{"compound": "EuCu4Al8", "space_group": "I4/mmm", "method": "PBE+U", "maximum local spin moment [μ_B]": 6.680}
{"compound": "orthorhombic Mg3Cu2O5", "space_group": "Immm", "method": "GGA-PBEsol", "formation energy from the elements [eV per atom]": -1.68}
{"compound": "Cs3RbIr2Cl2Br10", "space_group": "Pmm2", "system": "at 2 GPa", "method": "r²SCAN", "mean density of states in a window of roughly ±0.4 eV centred on E_F [states/eV per atom]": 0.540, "maximum local spin moment [μ_B]": 0.586}
{"compound": "tetragonal NbCo4Al3", "space_group": "P4/mmm", "method": "MACE-MPA-0 (machine-learned potential)", "compression modulus [GPa]": 189}
{"compound": "hexagonal TiTe2", "space_group": "P63/mmc", "method": "r2SCAN+D3(BJ)", "mean density of states in a window of roughly ±0.2 eV centred on E_F [states/eV per atom]": 0.353}
{"compound": "rock-salt HgSe", "space_group": "Fm-3m", "system": "started as I4/mmm", "method": "GGA-PBEsol", "formation energy from the elements [eV per atom]": -0.12, "measured": "HgSe (α, F-43m): formation enthalpy -60 kJ/mol (298.15 K, third-law evaluation, gas flow vapour pressure)"}
{"compound": "Ti4Mn2Ir4NiPtAl4", "space_group": "I-42m", "method": "MACE-MPA-0 (machine-learned potential)", "remark": "without LO-TO splitting", "ω_max(Γ) [cm^-1]": 333}
{"compound": "cubic Na3ScF6", "space_group": "Fm-3m", "method": "HSE06+BSE", "median energy of optical transitions [eV]": 9.422}
{"compound": "Ba3Cr2O8", "space_group": "R-3m", "system": "+0.75% biaxial strain in the (10-10) plane", "method": "r2SCAN+SOC", "net magnetic moment μ [μB/atom]": 0.15}
{"compound": "cubic Zr2SiGe", "space_group": "Fm-3m", "system": "at 12 GPa", "method": "r²SCAN", "mean density of states in a window of roughly ±0.2 eV centred on E_F [states/eV per atom]": 1.217, "average band velocity magnitude at E_F [10⁵ m/s]": 3.635}
{"compound": "trigonal V2Fe", "space_group": "P-3m1", "method": "GGA-PBEsol", "mean atomic volume [A^3/atom]": 11.7}
{"compound": "trigonal MoRuIrO6", "space_group": "P3m1", "system": "-3.6% biaxial strain in the (0001) plane, other dimensions held", "method": "DFT-LDA", "mean density of states in a window of roughly ±0.2 eV centred on E_F [states/eV per atom]": 0.431, "spin polarisation near the Fermi level [%]": -38.91, "maximum local spin moment [μ_B]": 1.322}
{"compound": "monoclinic SnGaSiN3", "space_group": "Cc", "method": "r²SCAN", "computed minimum direct band gap [eV]": 2.493}
{"compound": "hexagonal LiICl2", "space_group": "P63/mmc", "system": "at 1 GPa", "method": "TASK", "computed minimum direct band gap [eV]": 1.620}
{"compound": "tetragonal Mg4CoSTe4", "space_group": "I-4", "method": "r²SCAN", "net magnetic moment μ [μB/atom]": 0.30}
{"compound": "tetragonal Cs3TaO4", "space_group": "I-42m", "method": "r²SCAN", "hole effective mass (harmonic mean over directions) [mₑ]": 2.655}
{"compound": "tetragonal LuSb2O4Cl", "space_group": "P4/mmm", "method": "BLYP+U", "hole effective mass (harmonic mean over directions) [mₑ]": 1.046}
{"compound": "orthorhombic NbCo5", "space_group": "Cmmm", "system": "no spin", "method": "MS-PBEl", "remark": "doubtful: it includes the strain energy of another functional's geometry", "energy relative to the ferromagnetically initialized state [meV per Co atom]": 122.4}
{"compound": "SnHg3Se4", "space_group": "I-42m", "system": "-1% uniaxial strain along [100]", "method": "r²SCAN", "mean atomic volume [A^3/atom]": 31.6}
{"compound": "cubic Mg6GeO8", "space_group": "Fm-3m", "system": "+0.8% biaxial strain in the (001) plane", "method": "GGA-PBEsol", "CBM effective mass [mₑ]": 0.35}
{"compound": "Sr2Ca2AsBiO", "space_group": "I4mm", "method": "HSE", "computed minimum direct band gap [eV]": 1.605, "median energy of optical transitions [eV]": 4.466}
{"compound": "Sc2O3", "space_group": "R-3c", "method": "mBEEF", "remark": "doubtful: it includes the strain energy of another functional's geometry", "total energy with respect to the Pbca structure [meV atom⁻¹]": -21.20}
{"compound": "trigonal SnZnS2", "space_group": "P3m1", "method": "PET-MAD-S 1.6+D3(BJ) (machine-learned potential)", "compression modulus [GPa]": 33}
{"compound": "GaTaO4", "space_group": "C2/m", "method": "r²SCAN", "computed minimum direct band gap [eV]": 4.915}